| Compound | System | Theory | Remark | Result |
|---|---|---|---|---|
| monoclinic ZrO2 | germanium-oxygen pair (Ge_Zr–O_i), charge 0, at a 4-fold site of O, C1 symmetry | DFT (r2SCAN) | the structure may be metastable in r2SCAN | length of the defect's O-O bond 1.430 Å; total magnetic moment (spin contribution) 0 Bohr magnetons |
| hydroxylated wurtzite ZnO(0001) (5.6 bridging OH/nm²) | O atom (bonded to O and 2 Zn of the surface) of adsorbed atomic O, coverage 0.92 per nm² | r2SCAN+rVV10 | the slab has an unscreened polarization field; a bond of the surface opens | d(O–O) to the surface 1.48 Å; shortest O–Zn bond length to the surface 2.04 Å; length of the longest bond from oxygen to surface zinc 2.14 Å; z − z(top heavy atom of the adsorbate-free surface) 0.2 Å |